{"compound": "Ir8W", "space_group": "I4/mmm", "method": "DFT-r2SCAN", "resistivity times mean free path along worst axis [×10⁻¹⁶ Ω m²]": 9.34}
{"compound": "Cu3Fe", "space_group": "R-3m", "method": "DFT-r2SCAN", "resistivity times mean free path along worst axis [×10⁻¹⁶ Ω m²]": 10.6, "spin polarisation of current [%]": 53}